Simulation summary

YPd2Al9 in I41/amd
functional: DFT-r2SCAN
optical reflectivity R at 450 nm: 67 %
optical reflectivity R at 550 nm: 66 %
optical reflectivity R at 633 nm: 69 %
optical reflectivity R at 650 nm: 70 %

SrLaZn4 in P6/mmm
functional: DFT-r2SCAN
optical reflectivity R at 450 nm: 54 %
optical reflectivity R at 550 nm: 56 %
optical reflectivity R at 633 nm: 57 %
optical reflectivity R at 650 nm: 56 %